hcp Cu, neutral N at an interstitial site, 36-site supercell, all Δμ = 0 relative to the elemental phases | r²SCAN (remark: doubtful) | formation energy 1.60 eV
GaAl₅As₆ (gallium aluminum arsenide) [Pmm2, #25], neutral Al vacancy (site 2 of 3), 24-site supercell | GGA-PBEsol | theoretical widest gap near the Fermi level 0.806 eV | theoretical gap between filled and empty levels 0.000 eV